r2SCAN predicts that substitutional Sb on Si sites at the (101) twin boundary of C54-TiSi₂ (solute on the silicon site, offset 2.0 Å from the boundary plane, 0.80 nm² of GB area per solute, lattice constants a < b < c) (remark: not checked against measurements) has a segregation energy from a substitutional site in bulk TiSi2 (negative if bound) of 0.30 eV.